Simulation summary

At the DFT (PBEsol) level, Pd4ZnGaP (P4/mmm, No. 123) (remark: doubtful) shows a density of states within about 0.2 eV of the Fermi level of 0.548 states/eV per atom.
According to DFT (PBEsol), MnGa (Pm-3m, No. 221) has a density of states within about 0.2 eV of the Fermi level of 0.843 states/eV per atom, a mean Fermi velocity of 3.091 10⁵ m/s, a spin polarisation near the Fermi level of -70.64 % and a largest spin moment on one atom of 1.821 μB.
At the vdW-DF3-opt1 level, Sc5SbAs4 (Immm, No. 71) shows a density of states within about 0.2 eV of the Fermi level of 0.159 states/eV per atom.
At the DFT (r2SCAN) level, MnPt2Ga (P4/mmm) (remark: not the ground state) shows a density of states within about 0.2 eV of the Fermi level of 0.255 states/eV per atom, a mean Fermi velocity of 6.425 10⁵ m/s, a spin polarisation near the Fermi level of -14.88 % and a largest spin moment on one atom of 4.114 μB.